Simulation summary

Compound, Space group, Functional, Remark, Result
VCo4Ga3, "I4/mmm, #139", PET-OMat-S (machine-learned potential), -, frequency of the lowest Γ-point optical mode (negative values denote imaginary frequencies) 138.8 cm⁻¹
LiGaSTe, Cc, EV93, doubtful, reciprocal of the direction-averaged inverse hole effective mass 0.628 mₑ